DFT results

We ran Boltzmann equation in r2SCAN+U on MnCoRbO4 in P21/m (temperature: 300) and found that its r2SCAN+U anisotropy ratio (max/min) of the lattice thermal conductivity at 300 K is 9.4, its mean relative phonon linewidth at 300 K (r2SCAN+U) is 1.0 % and its relative contribution of phonon coherences to the lattice thermal conductivity at 300 K (BTE, r2SCAN+U) is 3.00 %.